DFT results

V_Al–O_As in B3 aluminum arsenide (charge -2, C3v symmetry, atom: the defect's O, with 3 Al as neighbours) was studied in r²SCAN, where its maximum eigenvalue of the atom's 3×3 on-site Hessian block (all other atoms frozen) equals 10.4 eV/Å², its on-site force constant along the intermediate principal axis (all other atoms fixed) equals 10.4 eV/Å² and its self-force constant along the softest principal axis with the rest of the lattice frozen equals 5.91 eV/Å².

Na on In's site in bixbyite In2O3 (space group Ia-3) (charge 0, C2 symmetry, atom: the defect's Na, with 6 O as neighbours) was studied in r²SCAN, where its maximum eigenvalue of the atom's 3×3 on-site Hessian block (all other atoms frozen) equals 8.63 eV/Å², its on-site force constant along the intermediate principal axis (all other atoms fixed) equals 7.52 eV/Å² and its self-force constant along the softest principal axis with the rest of the lattice frozen equals 5.02 eV/Å².